Simulation summary

According to r²SCAN, sodium strontium antimonide (NaSrSb) (P-62m) has a density of 4.03 g/cm³, an energy above competing phases of -76 meV/atom and a cohesive energy of 2.84 eV/atom. According to r²SCAN, RbLiMoO4 (P63) has a density of 3.34 g/cm³, an energy above competing phases of 5 meV/atom and a cohesive energy of 5.07 eV/atom. According to r²SCAN+rVV10, Te2Se (C2) has a density of 5.90 g/cm³, an energy above competing phases of -9 meV/atom and a cohesive energy of 2.59 eV/atom. According to r²SCAN+rVV10, lithium yttrium telluride (LiYTe2) (I41/amd) has a density of 5.09 g/cm³, an energy above competing phases of 27 meV/atom and a cohesive energy of 4.25 eV/atom. According to r²SCAN, SrYCuCoO5 (P4mm) has a density of 5.76 g/cm³, an energy above competing phases of 38 meV/atom and a cohesive energy of 5.48 eV/atom. According to r²SCAN+rVV10, CsYMgTeSe2 (Cmcm) has a density of 4.30 g/cm³, an energy above competing phases of 48 meV/atom and a cohesive energy of 4.16 eV/atom. According to r²SCAN, Ca2Co3Zn6Al8 (R-3m) has a density of 4.97 g/cm³, an energy above competing phases of 75 meV/atom, a cohesive energy of 3.24 eV/atom and a states at Fermi level of 0.45 per eV per atom. At the r²SCAN+rVV10 level, the Cs-Pt compound CsPt (P63/mmc) shows a density of 7.64 g/cm³, an energy above competing phases of 142 meV/atom, a cohesive energy of 3.48 eV/atom and a states at Fermi level of 0.48 per eV per atom. At the PBE level, La3Al2Ge2 (Immm) shows a density of 5.56 g/cm³, an energy above competing phases of -7 meV/atom, a cohesive energy of 4.57 eV/atom and a states at Fermi level of 0.52 per eV per atom. According to r²SCAN, Sc4(SO3)(SO4)5 (P1) has a density of 2.54 g/cm³, an energy above competing phases of 29 meV/atom and a cohesive energy of 5.23 eV/atom. At the PBE level, ullmannite-type IrSbSe shows a density of 10.61 g/cm³, an energy above competing phases of -96 meV/atom and a cohesive energy of 4.66 eV/atom. In the lab, it shows a density of 11.04 g/cm³ (pyrite type, 298 K, ordered, X-ray density). At the r²SCAN+D4 level, SiHBr3 (P212121) shows a density of 3.08 g/cm³ and an energy above competing phases of -10 meV/atom. According to r²SCAN+rVV10, lanthanum copper antimonide (La4Cu3Sb8) (I-42m) has a density of 7.29 g/cm³, an energy above competing phases of -2 meV/atom, a cohesive energy of 4.33 eV/atom and a states at Fermi level of 0.34 per eV per atom. According to r²SCAN, Ta2Ni3Si Laves phase has a density of 12.21 g/cm³, a cohesive energy of 6.26 eV/atom and a states at Fermi level of 0.58 per eV per atom. At the PBE level, terbium palladium germanide (TbPd2Ge) (Pnma) shows a density of 9.89 g/cm³, an energy above competing phases of -26 meV/atom and a states at Fermi level of 0.37 per eV per atom. At the r²SCAN level, thallium nickel chloride (TlNiCl3) (P63/mmc) shows a density of 5.13 g/cm³, an energy above competing phases of -16 meV/atom and a cohesive energy of 3.26 eV/atom.